| Formula | Space group | Functional | Result |
|---|---|---|---|
| TiPtAg2 | P2_1/m, No. 11 | r2SCAN meta-GGA | average distance from the Ag site to its 12 nearest neighbors 2.879 angstrom |
| La3IrCuNiAl3 | P-62m | r2SCAN meta-GGA | theoretical density 7.184 g/cm³; average nearest-neighbor distance ⟨d_NN⟩ 2.794 angstrom; lattice parameter a 7.145 angstrom; c-axis lattice parameter 8.492 angstrom; average distance from the La site to its 11 nearest neighbors 3.202 angstrom |